DFT results

Within r2SCAN, the (011) surface of HfPdAu2 (Pmmn) is found to have a work function φ of 4.83 eV.